Simulation summary

Calculations on Na₃ErTm₂S₆ (C2/m) with DFT (r2SCAN) yield a CBM effective mass of 0.54 m₀. Calculations on RaLa₂Cr₂TiO₉ (Cmmm) with r2SCAN+U yield a CBM effective mass of 3.60 m₀. With r2SCAN+rVV10, we obtain for C₂H₈N₄O₄S₂ (P1̄) a CBM effective mass of 1.90 m₀. With r2SCAN+U+rVV10, we obtain for Cs₆ZnFeO₅ (Cm) a CBM effective mass of 0.48 m₀.